Calculated properties

ordered Hg0.25Zn0.75S in Pmn21, zinc-site indium (In_{Zn}) (site 1 of 2), substituted fraction x = 1/12; HSE06 hybrid DFT; computed largest eigenvalue gap in the neighborhood of the Fermi level 2.116 eV; computed electronic gap between occupied and empty levels 0.000 eV
copper aluminum ditelluride in I-42d; PBE0-1/3; computed largest eigenvalue gap in the neighborhood of the Fermi level 3.423 eV; computed electronic gap between occupied and empty levels 3.423 eV [lab value: band gap 2.06 eV]